Computed values

Compound; Symmetry; Method; ΔH_f [eV/atom]
Mg2SiTe4; I-42m; DFT-PBEsol; -0.44
Mo6PbSn; P4/mmm, No. 123; DFT-r2SCAN; 0.46